First-principles data

## InGaZnO<sub>4</sub> in the amorphous state, In atom (bonded to 6 O; 3.76 Å from the defect) at an O vacancy holding one H (charge -1; as H on metal; the missing O was bonded to 1 In, 1 Ga and 2 Zn; nearest metals Ga at 2.0 Å, In at 2.1 Å, Zn at 2.3 Å, Zn at 2.4 Å and In at 3.6 Å)
r2SCAN results
remark: such values missed their lab check, which had only other elements; a learned potential made the glass; it may ionize in a larger cell; metals trap two of the electrons, and in HSE06 such forms are almost never as stable as charge +1; the sign means little, as η is near 1
¹¹⁵In NMR quadrupolar coupling parameter C_Q: 96 MHz
electric field gradient asymmetry parameter: 0.95